First-principles data

1. HfTiSi4(0 1 0) slab (Amm2), d_slab = 3.6 Å: PBE electron work function 4.52 eV
2. B2 CoFe(1 1 0) slab (Pm-3m), d_slab = 11.9 Å: PBEsol electron work function 4.96 eV
3. NiFe, (101) thin film, film thickness ~8 Å: WC electron work function 4.99 eV
4. CaAl2Si2, (11-20) thin film, around 8 angstroms thick, outermost calcium swapped out for yttrium: HSE06 (remark: doubtful: this k-mesh is coarse for a metal) electron work function 3.84 eV
5. Ti2Ni2GeSi(1 0 0) slab (Pmn2_1), d_slab = 3.7 Å: optB88-vdW electron work function 4.33 eV
6. NiAs-type palladium antimonide(11-20) slab, d_slab = 12.3 Å: PBEsol electron work function 4.71 eV
7. Ti2CuAl3 (Cm), (010) surface, 3.8 Å film: r2SCAN electron work function 4.04 eV
8. Ag3Cd (P63/mmc), (0001) surface, 7.1 Å film: PBEsol electron work function 4.50 eV